## amorphous In-Ga oxide (In:Ga = 1:5), O atom (bonded to 3 Ga at 1.86 to 2.10 Å), defect-free, quenched sample 1
HSE06 on r2SCAN geometries results
remark: such values missed their lab check; a learned potential made the glass; the sign means little, as η is near 1
C_Q(¹⁷O): 4.08 MHz